{"compound": "BeZnGe2As4", "space_group": "I-4", "system": "+4.5% shear strain between [100] and [001]", "method": "PET-MAD-S 1.6+D3(BJ) (machine-learned potential)", "frequency of the lowest Γ-point optical mode (negative values denote imaginary frequencies) [cm-1]": 91.36}
{"compound": "Cs2ZrSe3", "space_group": "Cmcm", "method": "HSE06", "volume [Å³ per atom]": 38.2}
{"compound": "HPbOI", "space_group": "C2/m", "method": "r2SCAN+rVV10", "formation energy from the elements [eV/atom]": -1.17}
{"compound": "Sr3CaS2O2", "space_group": "Cmmm", "method": "PBEsol", "formation energy from the elements [eV/atom]": -2.26}
{"compound": "InAlAu4Sc6", "space_group": "I4/mmm", "method": "PBEsol", "frequency of the lowest Γ-point optical mode (negative values denote imaginary frequencies) [cm-1]": 17.78}
{"compound": "CdPb4STe4", "space_group": "R-3m", "system": "-1.6% biaxial strain in the (0001) plane", "method": "HSE06", "out-of-plane strain normal to (0001) [%]": 1.659}
{"compound": "Zr6CSb", "space_group": "R-3", "method": "MACE-MPA-0 (machine-learned potential)", "GH [GPa]": 41.99, "aggregate Young's modulus Y (VRH) [GPa]": 111.4, "second-order elastic constant C11 [GPa]": 172.7, "second-order elastic constant C12 [GPa]": 78.65, "second-order elastic constant C13 [GPa]": 72.46, "second-order elastic constant C33 [GPa]": 172.3}
{"compound": "ordered Cd0.75Zn0.25Se", "space_group": "P3m1", "method": "PET-OMat-S (machine-learned potential)", "volume [Å³ per atom]": 28.3}
{"compound": "In4Pt3", "space_group": "R-3m", "system": "on the lattice of Rh3In4", "method": "r²SCAN", "electronic density of states near the Fermi level (within about 0.2 eV) [states/eV per atom]": 0.327}
{"compound": "Pb2AlYMg", "space_group": "P3m1", "method": "vdW-DF3-opt1", "volume [Å³ per atom]": 26.9}
{"compound": "Ti4S2Se5Te", "space_group": "P3m1", "system": "on the lattice of Hf4S2Se5Te", "method": "rVV10", "computed band gap [eV]": 0.00}
{"compound": "HgCd2Mg2Te5", "space_group": "R3m", "system": "-3.6% biaxial strain in the (0001) plane, other dimensions held", "method": "r²SCAN", "strain energy per atom [meV atom⁻¹]": 27.78, "average in-plane stress (tensile positive) [GPa]": -3.834}